DFT results

rock salt CeS, (110) surface plane, film thickness 22.1 Å / PBE (remark: doubtful) / N(E) within ~0.2 eV of EF 2.942 states/eV per atom
monoclinic HfSSe₃Ta (Cm), isolated sheet, 2 layers thick / r2SCAN+D3(BJ) / N(E) within ~0.2 eV of EF 0.326 states/eV per atom
orthorhombic Al₃Cu₂In (Fmm2), (110) surface plane, film thickness 4.3 Å / PBEsol+D3(BJ) (remark: doubtful) / N(E) within ~0.2 eV of EF 0.598 states/eV per atom
beta-LiPb (Pm3̄m), (110) surface plane, film thickness 9.9 Å / PBEsol / N(E) within ~0.2 eV of EF 0.464 states/eV per atom